BEEF-vdW predicts that K2CdSiSe4 [I-42m, no. 121] has a directional harmonic mean hole mass ⟨1/mh*⟩⁻¹ of 1.468 m₀, a GH of 11.23 GPa, an E_VRH of 28.64 GPa, an elastic stiffness coefficient c11 of 35.82 GPa and an elastic stiffness coefficient c12 of 11.92 GPa.
DFT (PBEsol) predicts that ThCr2Si2-type BaRh2As2 has a near-Fermi-level density of states (DOS, window half-width ≈ 0.2 eV) of 0.640 states/eV per atom, a Drude plasma energy ħω_p averaged over directions of 4.143 eV, an in-plane Drude plasma frequency of 4.088 eV, an intraband plasma frequency ωp (E ∥ c) of 4.252 eV, a ρ × λ (directional average) of 14.39 10⁻¹⁶ Ω m² and a ρ0λ within the basal plane of 14.35 10⁻¹⁶ Ω m².
DFT (PBEsol) gives TiTaRuAl5 [P4/mmm, no. 123] a lowest zone-center optical phonon frequency (negative if imaginary) of 74.86 cm-1.
MACE-MPA-0 (machine-learned potential) predicts that ZnTeO4 [P2/c, no. 13] has a V/N of 12 Å^3/atom.
vdW-DF-C09 gives Y2SbAs [P4/mmm, no. 123] a calculated band gap of 0.0 eV.
DFT-LDA predicts that K2PF5 [I4mm, no. 107] has a conduction-band effective mass of 1.03 m₀.
vdW-DF3-opt1 predicts that Cu2Si [Fm-3m, no. 225] has a formation energy of 0.1 eV per atom.
HSE06 hybrid DFT predicts that LiScNiSi [F-43m, no. 216] has a conduction-band effective mass of 0.63 m₀.
DFT (PBEsol) predicts that Pb3Hg2SSe4 [R3m, no. 160] has a V/N of 33 Å^3/atom.
DFT (PBEsol) predicts that Sn3InO [Pm-3m, no. 221] (remark: without LO-TO splitting) has a top zone-centre optical mode of 91 cm-1.
SevenNet-l3i5 (machine-learned potential) gives LaYOs2Ge2Si4 [Amm2, no. 38] (remark: without LO-TO splitting) a top zone-centre optical mode of 482 cm-1.
r2SCAN meta-GGA gives HfNb3C2P2 [P3m1, no. 156] a formation energy of -1.0 eV per atom.
DFT (PBEsol) gives Sr2SeH2 [I4/mmm] (remark: without LO-TO splitting) a top zone-centre optical mode of 929 cm-1.
DFT (PBEsol) predicts that ZrNbVN3 [Cm] has a V/N of 10 Å^3/atom.
DFT (PBEsol) predicts that Mg3CoMn6O16 [P3m1] (remark: not the ground state) has a mass density of 4.560 g cm⁻³, an average distance from each atom to its closest neighbor of 1.891 Å, a unit cell dimension a of 5.714 Å, a c of 9.241 Å, a mean bond length at the Mg site for 4-fold coordination of 2.020 Å and a mean bond length at the Co site for 4-fold coordination of 1.898 Å.
evGW0@r²SCAN gives ZrTiSi2O8 [Immm, no. 71] (on the lattice of ZrTiGe2O8) a calculated lowest direct band-gap energy E_dir of 3.301 eV.